Zr3TaC (space group Pm-3m, #221) / HSE06 / electronic density of states near the Fermi level (within about 0.4 eV): 0.794 states/eV per atom
Sc2ZrInN (space group P4/mmm, #123) / r2SCAN / electronic density of states near the Fermi level (within about 0.4 eV): 0.524 states/eV per atom / maximum zone-centre vibrational frequency of the computational cell: 507.9 cm^-1
ordered Sr2Mg0.5Zn0.5AlIn2 (space group P1, #1) / r2SCAN / electronic density of states near the Fermi level (within about 0.4 eV): 0.374 states/eV per atom / maximum zone-centre vibrational frequency of the computational cell: 245.2 cm^-1 / formation energy referenced to the Cm phases of Sr2MgAlIn2 and Sr2ZnAlIn2: 3.151 meV/atom
Al2PN (space group P4/mmm, #123) / optB88-vdW / electronic density of states near the Fermi level (within about 0.4 eV): 0.196 states/eV per atom
LaZnAl (space group Imm2, #44) / LDA (VWN) / electronic density of states near the Fermi level (within about 0.4 eV): 0.643 states/eV per atom
V5Ag (space group P2/m, #10) / rMS-RPBEl / electronic density of states near the Fermi level (within about 0.4 eV): 1.004 states/eV per atom
ordered PtS1.25Te0.75 (space group P3m1, #156) / r2SCAN / electronic density of states near the Fermi level (within about 0.4 eV): 0.211 states/eV per atom
Ba3MgGe2 (space group Pn-3m, #224) / SOGGA / electronic density of states near the Fermi level (within about 0.4 eV): 0.711 states/eV per atom
Ga7P2N4Sb (space group R3m) / r2SCAN / electronic density of states near the Fermi level (within about 0.4 eV): 0.110 states/eV per atom
Nb4NiRu (space group P2/m) / BLYP / electronic density of states near the Fermi level (within about 0.4 eV): 1.119 states/eV per atom
Hf8Rh2AgAu (space group I4/mmm, #139) / WC / electronic density of states near the Fermi level (within about 0.4 eV): 0.630 states/eV per atom
BaLaZn3In (space group P3m1, #156) / r2SCAN+SOC / electronic density of states near the Fermi level (within about 0.4 eV): 0.665 states/eV per atom
Sr2PdPtSb2 (space group Pc, #7), at the lattice parameters of Sr2PdPtAs2 / r2SCAN / electronic density of states near the Fermi level (within about 0.4 eV): 0.372 states/eV per atom
TaNi2 (space group Fd-3m, #227) / PBEsol+SOC / electronic density of states near the Fermi level (within about 0.4 eV): 1.250 states/eV per atom
ZrTaSi (space group I4/mmm) / r2SCAN / electronic density of states near the Fermi level (within about 0.4 eV): 0.471 states/eV per atom / maximum zone-centre vibrational frequency of the computational cell: 355.1 cm^-1
TaNb2Au6Ga3 (space group Cmmm) / r2SCAN+SOC / electronic density of states near the Fermi level (within about 0.4 eV): 0.476 states/eV per atom
titanium triselenide (space group P21/m, #11) / LDA / electronic density of states near the Fermi level (within about 0.4 eV): 0.281 states/eV per atom
MgHfZrPd (space group P4mm, #99) / r2SCAN / electronic density of states near the Fermi level (within about 0.4 eV): 0.548 states/eV per atom
Ta2TiAl9 (space group Fmmm, #69) / MS2 / electronic density of states near the Fermi level (within about 0.4 eV): 0.263 states/eV per atom
HfGeSe4 (space group I41/a, #88), under uniaxial strain of +2.4% in the [100] direction, other dimensions fixed / r2SCAN+D3(BJ) / electronic density of states near the Fermi level (within about 0.4 eV): 0.261 states/eV per atom
PtZn3 (space group P4/mmm, #123) / r2SCAN+rVV10+SOC / electronic density of states near the Fermi level (within about 0.4 eV): 0.264 states/eV per atom
NbCr2 (space group I41/amd, #141) / MS-PBEl / electronic density of states near the Fermi level (within about 0.4 eV): 1.033 states/eV per atom
SnIn4Te7 (space group P-3m1), on the lattice of SnSb4Te7 / LDA / electronic density of states near the Fermi level (within about 0.4 eV): 0.408 states/eV per atom
ordered Ba0.5Ca0.5ZnGe (space group Imm2, #44) / SOGGA / electronic density of states near the Fermi level (within about 0.4 eV): 0.305 states/eV per atom